DFT results

HSE06 predicts that TaNb2AlB8 (space group P6/mmm) has a D(E) averaged from about 0.4 eV below to about 0.4 eV above EF of 0.209 states/eV per atom. AM05 gives Co3NiV2Si6 (space group Fmm2) a D(E) averaged from about 0.4 eV below to about 0.4 eV above EF of 0.359 states/eV per atom and an energy of mixing ΔE_mix (reference states: Co₂VSi₃ and Ni₂VSi₃, both in space group P4̄m2) of -27.20 meV per atom.